{"formula": "monoclinic HfO2", "sg": "P21/c", "case": "Ca on Hf's site next to S on O's site, charge +1, spin 1/2, on the O site with 3 Hf at a mean 2.08 Å, about C1 symmetry, nucleus: O with 3 Hf at 2.04 to 2.13 Å, 2.62 Å from the atom with the most spin", "xc": "r2SCAN on HSE06 geometries", "remark": "this charge is never the stable one", "¹⁷O quadrupolar coupling constant CQ [MHz]": 0.75, "Voronoi spin population of the atom [electrons]": 0.039}
{"formula": "monoclinic zirconia", "case": "complex formed by Ga on the Zr site and Ta on the Zr site, charge -1, spin 1/2, about C1 symmetry, nucleus: O with 1 Ga at 2.07 Å, 2 Zr at 2.17 to 2.42 Å and 1 Ta at 2.22 Å, 2.22 Å from the atom with the most spin", "xc": "r2SCAN on HSE06 geometries", "¹⁷O quadrupolar coupling constant CQ [MHz]": -2.43, "Voronoi spin population of the atom [electrons]": 0.028}
{"formula": "alpha-alumina", "case": "Hg on the Al site, charge 0, spin 1/2, about C1 symmetry, nucleus: O with 3 Al at 1.83 to 1.96 Å and 1 Hg at 2.28 Å, 2.69 Å from the atom with the most spin", "xc": "r2SCAN on HSE06 geometries", "¹⁷O quadrupolar coupling constant CQ [MHz]": 1.69, "Voronoi spin population of the atom [electrons]": 0.079}